DFT results

crystal	system	method	remark	result
a (110) superlattice of perovskite SrTiO3 and SrZrO3	1 and 3 cation planes in turn, stress-free	DFT (PBEsol)	not checked against measurements	relative energy ΔE referenced to 0.25 perovskite SrTiO3 and 0.75 perovskite SrZrO3 52.1 meV per formula unit
unpassivated (110) face of rutile-structured GeO2	ordered monolayer of C6H6O (R-OH → RO* + H*, R = phenyl, H* on a surface anion)	BEEF-vdW on rev-vdW-DF2 geometries	not checked against measurements; sensitive to the slab's thickness; a small difference, which magnifies errors	differential reaction energy per molecule from 2.80 to 3.74 molecules/nm² (negative = favorable) -0.2 eV
α-cristobalite SiO2(101) with 4.9 single silanols per nm²	band of the Si-O stretch of OH bonded to Hf and Si (one mode per cell) at the reacting site after the step Hf-O-H* + InMe3 → Hf-O-InMe2* + CH4 (earlier: HfCl4 binds at O-H and loses Cl as HCl, then H2O replaces the grafted group's Cl with OH, releasing HCl (three times)), 1.6 nm² cell	DFT (PBEsol)	such values missed their lab check in r2SCAN+rVV10; noisy force constants; the product may have lower forms	vibrational frequency in the harmonic approximation 843 cm-1
Si(100)-2×1 with each dimer capped by one NH2 and one H and all NH2 aligned along one side of the row	etch step (*Si)2(*SiH)Si(NH2) + HF(g) + H2O(g) → (*Si)(*SiH)SiF(NH2) + *SiH + H2O(g) (HF breaking the Si-Si back bond, with H2O as the proton's relay), 1.18 nm² supercell	rev-vdW-DF2//r²SCAN+rVV10	r2SCAN+rVV10 missed its lab check on barriers	ΔE‡ relative to the adsorbed reactants 1.97 eV
In on Pd's site in amorphous Pd80Si20	mean over sites	RPBE on r²SCAN geometries	not checked against measurements; a learned potential made the glass; only 2 sites gave a value; sites were chosen for an easy hop of the host's atom	E_bind to an adjacent Pd vacancy (> 0 for attraction) 0.19 eV
interstitial H in non-crystalline Ga-Zn oxide of metal ratio Ga:Zn = 2:1	mean value over the sites	HISS + transition-state theory with r²SCAN prefactors	a learned potential made the glass; not checked against measurements	log10 of the hop rate (s⁻¹) for the lowest-barrier jump of metal-bound H to form a hydroxyl, charge state -1, 100 °C -9.7; log10 of the hop rate (s⁻¹) for the lowest-barrier jump of metal-bound H to form a hydroxyl, charge state -1, 400 °C 0.5
amorphous indium gallium zinc oxide with an atomic ratio of In:Ga:Zn = 1:4:1	Ga atom (bonded to 4 O at 1.78 to 1.93 Å), pristine structure from quench run 5	LAK on r²SCAN geometries	such values missed their lab check; a learned potential made the glass	C_Q(⁷¹Ga) -24.0 MHz
amorphous indium gallium zinc oxide with an atomic ratio of In:Ga:Zn = 4:1:1	O atom (bonded to 4 In and 1 Zn at 2.08 to 2.53 Å), pristine structure from quench run 5	r²SCAN with semicore states	such values missed their lab check; a learned potential made the glass	¹⁷O NMR quadrupolar coupling parameter C_Q -0.95 MHz
SiH2Cl2(ads) → SiHCl2(ads) + H(ads) on CoSi2(111) (Si termination, Co precoverage 5.4 nm⁻²)	1.12 nm² surface supercell	optB88-vdW//rev-vdW-DF2	the same calculation in rev-vdW-DF2 missed its lab check on clean surfaces' barriers; the top lies below the separated reactants or products	reverse activation barrier from the separately adsorbed products -0.05 eV; ETS relative to the gas-phase reactant -2.28 eV
1T-hafnium disulphide	Ru_i defect	r²SCAN+rVV10 with HSE06 band edges	a lower state may be missing	most positive thermodynamically stable charge state 2 e
tetragonal (P42/nmc) HfO2 with Ba on 6.25% of the cation sites and compensating vacancies on 3.12% of the O sites	clamped to the polar phase's (111) plane at 0% biaxial strain, in its own lowest orientation, one quasi-random Hf30Ba2O62 cell	r²SCAN+rVV10	the tetragonal cell is distorted, and is tetragonal only on average	average Z*_Born(Ba) 2.84 e; average Z*_Born(Hf) 5.19 e; average Z*_Born(O) -2.60 e
aqueous cleavage of the Si-C bond of Si(OH)2-CH2 in the ring Si(OH)2CH2(SiH2CH2) (a cluster model of SiC or SiCO) by HF	3 further explicit H2O molecules, [etchant] 1 M, other than the lowest path found, dissociative pathway	r²SCAN-D4/SMD//B3LYP-D4	this method missed its lab check; rough, as a constrained structure stands in for a saddle	ΔG‡(25 °C, largest rise from reactants or any earlier minimum) 97.0 kJ mol⁻¹
Pd atom migration along the coincidence-matched Ir(111)/TiN(111) heterointerface with Ti-terminated TiN	surface cell ratio 16:13, misorientation 13.9°, ε1 = 0.8% and ε2 = 0.8% in TiN	DFT (PBEsol)	the same calculation in r2SCAN missed its lab check; an idealized interface; metastable, as the host can rebuild around the defect	relative energy of the substitutional Pd–vacancy pair on Ir sites, referenced to the most stable Pd state there 1.50 eV
Ru(0001), with a quarter layer of O in hcp hollows (2×2)	band of the symmetric Ru-F stretch of F bonded to two Ru (one mode per cell) at the reacting site after the step WF6 → WF5* + F*, 1.0 nm² supercell	r²SCAN+rVV10	the product may have lower forms	average bond length for the stretching mode 2.152 Å; axial component of the bond's Cartesian interatomic force constant 4.4 eV/Å²
Ga_Hf in a-Hf41Si11N48	averaged over the different sites	RPBE on r²SCAN geometries	not checked against measurements; a learned potential made the glass; some hops differ from the host atom's; only 1 site gave a value; sites were chosen for an easy hop of the host's atom	E_bind to an adjacent Hf vacancy (> 0 for attraction) -0.07 eV; vacancy-mechanism activation energy referenced to Hf self-diffusion, ΔEm − Eb with Eb positive for attraction -0.95 eV
amorphous indium gallium zinc oxide with an atomic ratio of In:Ga:Zn = 10:1:1	Ga atom (with a share of the trapped electrons; neighbours O at 1.86, 1.88 and 1.96 Å; nearest metal In at 2.78 Å; 1.81 Å from the defect) at an O vacancy (charge 0; the missing O was bonded to 2 In and 1 Ga; nearest metals In at 1.7 Å, Ga at 1.8 Å, In at 2.6 Å, Zn at 3.7 Å and Ga at 3.8 Å)	r2SCAN meta-GGA	such values missed their lab check; a learned potential made the glass	C_Q(⁷¹Ga) 16.5 MHz; electric field gradient asymmetry parameter 0.44